When a two-dimensional (2D) nanosheet of monoclinic Pd1 Se4 Sn1 in P2/m (1-layer) is calculated with TM, the ionization potential is 5.71 eV.

When a neutral Zn vacancy (next to 2 Mo and 8 Zn) in Mo2Zn9Al3 in P-3m1 (42-atom cell) is calculated with r2SCAN meta-GGA, the density of states within about 0.4 eV of the Fermi level is 0.211 states/eV per atom.